| Crystal | Symmetry | Case | Theory | Result |
|---|---|---|---|---|
| S2Ti | - | 2D slab | PET-MAD-S 1.6 (machine-learned potential) | average in-plane Young's modulus Y_2D 70.61 N/m |
| ordered Hf0.5Zr0.5Se2 | I-4m2 | - | DFT-PBEsol | computed band-gap energy 0.00 eV |